Calculated properties

According to LDA (VWN), ScCo2Sn (Fm-3m) (+3% biaxial strain in the (001) plane, other dimensions held) has a net magnetic moment of 0.3 μB per atom. Measurements on unstrained ScCo2Sn (Fm-3m) find a saturation moment per atom of 0.255 μB (at 4.2 or 5 K).

According to HSE06, trigonal SrSn₂S₃ (P-3m1) has a calculated band gap of 1.0 eV.

According to LAK, HfV2O (Cmmm) has a density of states within about 0.2 eV of the Fermi level of 0.635 states/eV per atom, a mean Fermi velocity of 3.110 10⁵ m/s, a spin polarisation near the Fermi level of 17.21 % and a largest spin moment on one atom of 0.710 μB.

At the r2SCAN-L level, CaAg2Cu4 (I4/mmm) shows a density of states within about 0.2 eV of the Fermi level of 0.340 states/eV per atom.

According to PBEsol, orthorhombic LiFeF₄ (Cmmm) has a bulk modulus of 58 GPa.

At the optB88-vdW level, stannite Cu2ZnSiTe4 (I-42m) (at 6 GPa) shows a lowest optical phonon at the zone centre (negative if imaginary) of 25.77 cm⁻¹.

According to vdW-DF-C09, monoclinic N₄S₅ (P2₁) has a mean electron effective mass of 1.44 electron masses.

At the SevenNet-l3i5 (machine-learned potential) level, tetragonal ordered Sc₀.₅In₀.₅N (P-4m2) (uniaxially strained by -1.5% along [001]) shows a volume of 15 Å³ per atom.

According to WC, tetragonal CaPtSiGe₂ (I4mm) (ε_biax = -1.2% in the (110) plane) has a density of states within about 0.2 eV of the Fermi level of 0.319 states/eV per atom.

At the PBEsol level, rhombohedral MgPt₂Zn₂Ga₂ (R-3m) (remark: without LO-TO splitting) shows a highest zone-center phonon frequency of 282 cm⁻¹.

According to HSE06, Al4N3P (Pm) (+3% biaxial strain in the (001) plane) has a volume of 13 Å³ per atom.

According to WC, cubic RhNiZn₂ (Fm-3m) has a density of states within about 0.2 eV of the Fermi level of 0.351 states/eV per atom and a mean Fermi velocity of 5.433 10⁵ m/s.

At the PBEsol level, In2AlGaS4 (P1) shows a lowest optical phonon at the zone centre (negative if imaginary) of 14.70 cm⁻¹, a mean electronic relative permittivity of 9.524 and a long-wavelength refractive index (mean over directions) of 3.086.

According to PBEsol, tetragonal Na₅CuO₂Te (P4/mmm) has an elastic constant C13 of 23.66 GPa, an elastic constant C33 of 65.88 GPa, an elastic constant C44 of 11.00 GPa, a Poisson's ratio (Hill average) of 0.299, a longitudinal speed of sound in a polycrystal of 4.267 km/s and a transverse speed of sound in a polycrystal of 2.283 km/s.

According to HSE06, tetragonal TaNi₂Al (P4/mmm) has a density of states within about 0.2 eV of the Fermi level of 0.510 states/eV per atom, a shear modulus (Hill average) of 80.69 GPa, a Young's modulus (Hill average) of 213.1 GPa, an elastic constant C11 of 256.8 GPa, an elastic constant C12 of 180.4 GPa and an elastic constant C13 of 152.9 GPa.

At the MACE-MPA-0 (machine-learned potential) level, Ca2O2Cl3 (C2/m) (-3% uniaxial strain along [100]) (remark: doubtful: it relaxed to a cell whose proportions differ from the given one's by over 8%) shows a lowest optical phonon at the zone centre (negative if imaginary) of 84.61 cm⁻¹.

At the PET-OMat-S (machine-learned potential) level, NbW2 (Cmme) shows a volume of 17 Å³ per atom.

At the PBEsol+D3 level, tetragonal Cd₂AsCl (I-42d) shows a calculated smallest direct gap of 0.692 eV.

At the PET-OMat-S (machine-learned potential) level, tetragonal SrRhIrGe₂ (I-4m2) shows a lowest optical phonon at the zone centre (negative if imaginary) of 112.0 cm⁻¹.

At the r2SCAN-L level, triclinic Ge₃Se₄O₂ (P1) shows a hole mass (harmonic mean over directions) of 1.251 m_e and an energy of mixing from GeO2 and GeSe2 in the P3121 structure of 71.77 meV/atom.

According to PET-OMat-S (machine-learned potential), Zr3TiBi2As2 (P3m1) has a formation energy of -0.7 eV per atom.

At the r²SCAN level, Cs3SbS3 (R3m) shows a lowest optical phonon at the zone centre (negative if imaginary) of 36.99 cm⁻¹, a mean electronic relative permittivity of 3.691, a long-wavelength refractive index (mean over directions) of 1.921 and a birefringence (extraordinary less ordinary index) of -0.102.

According to HISS+SOC, trigonal Pb₂HgSSe₂ (P3m1) has a volume of 34 Å³ per atom.

At the HSE06 level, rhombohedral Ba₂AuCu (R3m) (uniaxially strained by -2.4% along [1-100]) shows a volume of 39 Å³ per atom.

According to PET-OMAD-S (machine-learned potential), monoclinic Na₂CdGeTe₂Se₂ (C2) (using the Ag₂CdGeTe₂Se₂ cell parameters) (remark: without LO-TO splitting) has a highest zone-center phonon frequency of 284 cm⁻¹.

According to TASK, monoclinic CuCo₃Pt₂ (P2/m) has a calculated band gap of 0.0 eV.

According to PBEsol, In2Ga2BSb5 (I-4m2) has an elastic Debye temperature of 229.1 K.

According to PET-MAD-S 1.6 (machine-learned potential), orthorhombic Ta₂WSi₆ (C222) has a shear modulus (Hill average) of 145.1 GPa, a Young's modulus (Hill average) of 342.1 GPa, a Poisson's ratio (Hill average) of 0.179, a longitudinal speed of sound in a polycrystal of 6.251 km/s, a transverse speed of sound in a polycrystal of 3.909 km/s and an elastic Debye temperature of 533.5 K.

According to HSE12, trigonal Cd₄SSeTe₂ (P3m1) has a volume of 31 Å³ per atom.

According to r2SCAN+D3(BJ)-ATM, LuNbS4 (I41/a) (remark: doubtful: it includes the strain energy of another functional's geometry) has a formation energy of -1.5 eV per atom.

According to SevenNet-l3i5 (machine-learned potential), tetragonal Y₂ScInO (P4/mmm) has an elastic constant C44 of 45.32 GPa, a Poisson's ratio (Hill average) of 0.340, a longitudinal speed of sound in a polycrystal of 5.118 km/s, a transverse speed of sound in a polycrystal of 2.522 km/s and an elastic Debye temperature of 306.3 K.

At the AK13 level, trigonal Al₅BN₆ (P31m) shows a calculated smallest direct gap of 5.713 eV.